[LDA] cubic GaN, on the lattice of AlN: calculated band gap = 2.31 eV; vs experiment: unstrained GaN (zincblende, F-43m): band gap 3.3 eV (0 K)
[HSE06] K3As5O9 in P31m: calculated band gap = 4.19 eV